{"compound": "Al6AsP2Sb3", "space_group": "#8", "method": "PW91", "remark": "doubtful: it includes the strain energy of another functional's geometry", "enthalpy of formation [eV atom⁻¹]": -0.36}
{"compound": "rock-salt RbH (110) surface", "system": "8.4 Å slab", "method": "DFT-PBEsol", "E_surf [J/m²]": 0.27}
{"compound": "TaNbCN", "space_group": "#156", "system": "neutral Va_N (next to 6 Nb), 32 atoms/cell", "method": "DFT-PBEsol", "D(E) averaged from about 0.4 eV below to about 0.4 eV above EF [states/eV per atom]": 0.336}
{"compound": "PbFCl-type PrOCl", "space_group": "#129", "method": "RPBE+D3(BJ)", "total magnetic moment per atom [μB/atom]": 0.67}
{"compound": "BiSb3Te6", "system": "neutral Va_Te (site 6 of 6) in a sheet, 20 atoms/cell", "method": "SCAN", "theoretical E_gap (HOMO-LUMO) [eV]": 0.321}
{"compound": "beta-ZrSi (001) surface", "space_group": "#63", "system": "13.1 Å slab", "method": "DFT (LDA)", "remark": "doubtful: it includes the strain energy of another functional's geometry", "E_surf [J/m²]": 2.15}
{"compound": "Pt3In2 (0001) surface", "space_group": "#194", "system": "20.6 Å slab", "method": "DFT-PBE", "remark": "doubtful: it includes the strain energy of another functional's geometry", "E_surf [J/m²]": 0.92}
{"compound": "InGaSe2", "space_group": "#156", "system": "two-dimensional (2D) nanosheet, 1-layer", "method": "PBE+D3", "theoretical direct band gap [eV]": 1.515}
{"compound": "TaWN2", "space_group": "#25", "system": "neutral Va_Ta, 32 atoms/cell", "method": "DFT-r2SCAN", "D(E) averaged from about 0.4 eV below to about 0.4 eV above EF [states/eV per atom]": 0.257}
{"compound": "KHgAs", "space_group": "P63/mmc", "system": "Sn substituting for As, 25% Sn", "method": "DFT-PBEsol", "a-axis length [angstrom]": 4.570, "c-axis lattice parameter [angstrom]": 10.22, "doped-site bond distance d_avg, averaged over the 3 nearest neighbours [angstrom]": 2.698, "change in average atomic volume [%]": 4.875}
{"compound": "PbSb2O6-type CaSb2O6 (11-20) surface", "space_group": "#162", "system": "5.3 Å slab", "method": "HSE06@PBE", "theoretical direct band gap [eV]": 3.596}
{"compound": "Ta2AgAl5", "space_group": "#123", "system": "Hg_Al (next to 2 Ag, 6 Al and 4 Ta), substitution level 1/20", "method": "revPBE", "remark": "doubtful: it includes the strain energy of another functional's geometry", "substitution energy E_sub [eV]": 0.44}